- gallium arsenide (GaAs) [P4₂/mnm], holes: r2SCAN + spin-orbit coupling (remark: The undoped crystal's own electrons and holes change the coefficient by 10 μV/K or more up to 10¹⁸ per cm³ at 900 K, and the second set's often at heavier doping and lower temperature too. Those values hang on the gap, and on giving electrons and holes the same relaxation time. r2SCAN usually makes a gap too narrow. HSE06 gives these bands a gap of 1.24 eV) maximum PF/τ at 300 K with a Seebeck coefficient of at least 100 μV/K in magnitude 4.7 ×10¹⁰ W/(m K² s), maximum PF/τ at 600 K with a Seebeck coefficient of at least 100 μV/K in magnitude 15 ×10¹⁰ W/(m K² s)
- Li2CuO2 [Immm], at 300 K: DFT (r2SCAN) frequency below which phonons contribute 50% of κL in 100 nm grains 148 1/cm, frequency below which phonons contribute 90% of κL in 100 nm grains 320 1/cm
- aluminum telluride Al₂Te₅ [C2/m]: hybrid DFT (HSE06) electronic part of the relative permittivity (εel) 9.92, index of refraction (n) 3.15, birefringence 1.247, reflectance R (hν < Eg) 0.268, αel 40.6 Å³ per formula unit
- barium magnesium antimonide BaMg₂Sb₂ [I4/mmm], at a temperature of 600 K: r2SCAN+rVV10 median group velocity of heat-carrying phonons along the direction of highest thermal conductivity 1.4 km/s, median τ of heat-carrying phonons along the κ_max direction 1.5 ps
- KYbSiS4 [P21], at 300 K: DFT (r2SCAN) force from third-order IFCs as % of that from second-order IFCs at classical thermal displacements 19, Γ_4ph as a percentage of Γ_total for heat-carrying phonons 9, off-diagonal contribution to lattice thermal conductivity in percent 9
- ditungsten carbide (W₂C) [P3̄1m]: DFT (r2SCAN) mean linear CTE at 300 K 5.5 ppm/K, mean αL (300–1000 K) 6.3 ppm/K, full-QHA average linear expansion coefficient α at 300 K 5.7 ppm/K, electronic contribution to the thermal expansion coefficient 0.1 ppm/K, mode-averaged Grüneisen parameter ⟨γ⟩ at T = 300 K 2.13, thermal pressure coefficient γV at 300 K 5.7 MPa/K; vs experiment: W2C (hexagonal): linear thermal expansion coefficient = 5.8 10⁻⁶/K
- cesium nickel fluoride Cs₄Ni₃F₁₀ [Cmce], at a temperature of 300 K: r2SCAN+U single-grain lattice thermal conductivity κl (a axis, 100 nm grain) 1.0 W/(m·K), single-grain lattice thermal conductivity κl (b axis, 100 nm grain) 0.59 W/(m·K), lattice thermal conductivity along the c axis within a single 100 nm grain 0.99 W/(m·K)
- strontium niobium oxide Sr₄Nb₂O₉ [P6₃/m], electrons: HSE06 + spin-orbit coupling maximum PF/τ at 300 K with a Seebeck coefficient of at least 100 μV/K in magnitude 4.6 ×10¹⁰ W/(m K² s)